{"compound": "La3AlC", "space_group": "Pm-3m", "method": "WC", "DOS near E_F (about ±0.2 eV) [states/eV per atom]": 0.795}
{"compound": "L12 CoPt3", "system": "-1.5% biaxial strain in the (001) plane", "method": "HSE06", "DOS near E_F (about ±0.2 eV) [states/eV per atom]": 0.478, "spin polarization ratio near the Fermi energy [%]": 3.42, "highest spin magnetic moment among all atomic sites [Bohr magnetons]": 2.479, "energy relative to the unstrained structure [meV/atom]": 5.813, "average of the two in-plane principal stresses (tension taken as positive) [GPa]": -4.422, "lab value": "unstrained CoPt3 (Cu3Au type, Pm-3m): ordered moment 1.64 μB (for Co, atomically ordered)"}
{"compound": "InGa3PSb3", "space_group": "Amm2", "method": "PBEsol+D3", "DOS near E_F (about ±0.2 eV) [states/eV per atom]": 0.083}
{"compound": "LaNi4Ag", "space_group": "F-43m, cubic", "method": "LDA", "DOS near E_F (about ±0.2 eV) [states/eV per atom]": 1.081}
{"compound": "B2 ruthenium aluminide", "system": "-1.2% uniaxial strain along [001]", "method": "LDA", "DOS near E_F (about ±0.2 eV) [states/eV per atom]": 0.768, "average band velocity magnitude at E_F [10⁵ m/s]": 5.745}
{"compound": "RuIr5", "space_group": "Cmmm", "system": "+1% biaxial strain in the (001) plane", "method": "r2SCAN+SOC", "DOS near E_F (about ±0.2 eV) [states/eV per atom]": 0.868}
{"compound": "Mg2RuGa3", "space_group": "R-3m, rhombohedral", "system": "-3% biaxial strain in the (0001) plane", "method": "r²SCAN", "DOS near E_F (about ±0.2 eV) [states/eV per atom]": 0.336, "energy relative to the unstrained structure [meV/atom]": 18.78, "average of the two in-plane principal stresses (tension taken as positive) [GPa]": -6.526}
{"compound": "PtTe", "space_group": "R-3m", "system": "-0.8% biaxial strain in the (0001) plane", "method": "HSE06+D3(BJ)", "DOS near E_F (about ±0.2 eV) [states/eV per atom]": 0.370, "average band velocity magnitude at E_F [10⁵ m/s]": 10.15, "energy relative to the unstrained structure [meV/atom]": 1.390, "average of the two in-plane principal stresses (tension taken as positive) [GPa]": -1.340}
{"compound": "Mo2IrRh", "space_group": "Pmm2, orthorhombic", "method": "vdW-DF2", "DOS near E_F (about ±0.2 eV) [states/eV per atom]": 0.733, "average band velocity magnitude at E_F [10⁵ m/s]": 5.324}
{"compound": "LaYMo2B2N2", "space_group": "P4mm, tetragonal", "method": "r²SCAN", "DOS near E_F (about ±0.2 eV) [states/eV per atom]": 0.205}
{"compound": "SrAu2Al", "space_group": "R-3m, rhombohedral", "method": "LDA", "DOS near E_F (about ±0.2 eV) [states/eV per atom]": 0.445, "average band velocity magnitude at E_F [10⁵ m/s]": 7.437}
{"compound": "1T-titanium ditelluride", "method": "rVV10", "DOS near E_F (about ±0.2 eV) [states/eV per atom]": 0.522, "average band velocity magnitude at E_F [10⁵ m/s]": 3.736}
{"compound": "MoCuNi2", "space_group": "Pmm2, orthorhombic", "method": "mTASK", "DOS near E_F (about ±0.2 eV) [states/eV per atom]": 0.914, "average band velocity magnitude at E_F [10⁵ m/s]": 3.093}
{"compound": "TaTi2W3C3", "space_group": "P3m1, trigonal", "method": "HSEsol", "DOS near E_F (about ±0.2 eV) [states/eV per atom]": 0.301}
{"compound": "V3Cu4", "space_group": "P6/mmm, hexagonal", "method": "HISS", "DOS near E_F (about ±0.2 eV) [states/eV per atom]": 0.289}
{"compound": "NbTiSi2", "space_group": "Pmn2_1, orthorhombic", "method": "HISS", "DOS near E_F (about ±0.2 eV) [states/eV per atom]": 0.378}